DFT results

Ga₂Ru₄Sc₃Hf₃ (I4/mmm); PET-OMat-S (machine-learned potential); B0: 131 GPa
Ga₂Tl₂Se₃Te (R3m), (0001) in-plane biaxial strain of +0.8%; r²SCAN+D3(BJ)-ATM; volume: 30 Å³ per atom
K4HCl2Br (P2/m); HSE; calculated minimum vertical band gap: 5.039 eV
W₂InScN₆ (Pm), (100) in-plane biaxial strain of -2%; vdW-DF3-opt2; calculated band gap: 1.3 eV